Computed values

According to r2SCAN + T-matrix, Ge on Zn's site in ZnTe (F-43m) (neutral) (remark: not checked against measurements) has a ν_res, lowest resonant scattering frequency of phonons, sharp or broad, from phase shifts of 0.98 THz.
At the r2SCAN + T-matrix level, Si on O's site in ZnInGaO4 (R3m) (ordered model, (1 Zn + 3 In)-coordinated O site, charge +4, Si relaxed off the site, like an interstitial beside a vacancy) (remark: not checked against measurements; the defect's scattering is probably a little low; a charged defect's resonance can depend on the cell's size; the real, disordered material conducts heat much less well; rough, as an atom is too loosely held to be harmonic) shows a ν_res, lowest resonant scattering frequency of phonons, sharp or broad, from phase shifts of 1.1 THz.
At the r2SCAN + T-matrix level, vanadium at the Zn position in OZn (q = +3) (remark: not checked against measurements; the defect's scattering is probably a little low; a charged defect's resonance can depend on the cell's size) shows a ν_res, lowest resonant scattering frequency of phonons, sharp or broad, from phase shifts of 2.5 THz.
According to r2SCAN + T-matrix, substitutional Sb (Sb(C)) in diamond (C) (electrically neutral, paramagnetic with 1 unpaired e⁻) (remark: not checked against measurements; leaves out scattering by the defect's spin or reorientation; rough, as its electronic state depends on the k-points; the force constants are rough; sensitive to a small gap between the defect's levels) has a ν_res, lowest resonant scattering frequency of phonons, sharp or broad, from phase shifts of 5.4 THz.
At the r2SCAN + T-matrix level, Ge at the Al position (Ge(Al)) in AlSb (q = -1, off-site relaxation to a geometry resembling Ge_i + neighboring vacancy) (remark: not checked against measurements; the defect's scattering is probably a little low; a charged defect's resonance can depend on the cell's size) shows a ν_res, lowest resonant scattering frequency of phonons, sharp or broad, from phase shifts of 1.5 THz.
According to PBEsol (partly with r2SCAN force constants) + T-matrix, Au on Mg's site in MgO (Fm-3m) (charge +1, 2 unpaired electrons) (remark: not checked against measurements; the defect's scattering is probably a little low; a charged defect's resonance can depend on the cell's size; leaves out scattering by the defect's spin or reorientation) has a ν_res, lowest resonant scattering frequency of phonons, sharp or broad, from phase shifts of 3.6 THz.
According to HSE06 (partly with r2SCAN force constants) + T-matrix, vanadium at the C position in 4H-CSi (4H, C k site, +3 charge state, off-center V, resembling a vacancy–interstitial pair) (remark: not checked against measurements; the defect's scattering is probably a little low; a charged defect's resonance can depend on the cell's size; from a small supercell, whose images affect the defect strongly) has a ν_res, lowest resonant scattering frequency of phonons, sharp or broad, from phase shifts of 4.4 THz.
At the HSE06 (partly with r2SCAN force constants) + T-matrix level, the P interstitial (P(i)) in AlAs (q = -1) (remark: not checked against measurements; the defect's scattering is probably a little low; a charged defect's resonance can depend on the cell's size; from a small supercell, whose images affect the defect strongly) shows a ν_res, lowest resonant scattering frequency of phonons, sharp or broad, from phase shifts of 2.1 THz.
According to HSE06 (partly with r2SCAN force constants) + T-matrix, Mg at the Si position (Mg(Si)) in beta-N4Si3 (q = -2) (remark: not checked against measurements; the defect's scattering is probably a little low; a charged defect's resonance can depend on the cell's size; this method makes the pure crystal's conductivity far too high) has a ν_res, lowest resonant scattering frequency of phonons, sharp or broad, from phase shifts of 6.6 THz.
According to HSE06 (partly with r2SCAN force constants) + T-matrix, Nb at the Al position (Nb(Al)) in α-Al2O3 (R-3c, #167) (q = -1, spin state 2S = 3) (remark: not checked against measurements; the defect's scattering is probably a little low; a charged defect's resonance can depend on the cell's size; leaves out scattering by the defect's spin or reorientation) has a ν_res, lowest resonant scattering frequency of phonons, sharp or broad, from phase shifts of 4.9 THz.
At the r2SCAN + T-matrix level, Cr on B's site in zinc-blende BP (F-43m) (neutral, 3 unpaired electrons) (remark: not checked against measurements; leaves out scattering by the defect's spin or reorientation; rough, as its electronic state depends on the k-points) shows a ν_res, lowest resonant scattering frequency of phonons, sharp or broad, from phase shifts of 2.2 THz.
According to PBEsol (partly with r2SCAN force constants) + T-matrix, Bi on In's site in zinc-blende InP (F-43m) (neutral) (remark: not checked against measurements; from a small supercell, whose images affect the defect strongly) has a ν_res, lowest resonant scattering frequency of phonons, sharp or broad, from phase shifts of 1.4 THz.
At the r2SCAN + T-matrix level, Ti on In's site in zinc-blende InAs (F-43m) (charge +1) (remark: not checked against measurements; the defect's scattering is probably a little low; a charged defect's resonance can depend on the cell's size; the host's gap nearly or wholly closes in this functional) shows a ν_res, lowest resonant scattering frequency of phonons, sharp or broad, from phase shifts of 2.4 THz.
At the PBEsol (partly with r2SCAN force constants) + T-matrix level, the Al interstitial (Al(i)) in GaN (q = +1) (remark: not checked against measurements; the defect's scattering is probably a little low; a charged defect's resonance can depend on the cell's size; rough, as an atom is too loosely held to be harmonic) shows a ν_res, lowest resonant scattering frequency of phonons, sharp or broad, from phase shifts of 1.7 THz.
According to r2SCAN + T-matrix, the Al interstitial (Al(i)) in bixbyite In2O3 (q = +3) (remark: not checked against measurements; the defect's scattering is probably a little low; a charged defect's resonance can depend on the cell's size) has a ν_res, lowest resonant scattering frequency of phonons, sharp or broad, from phase shifts of 1.9 THz.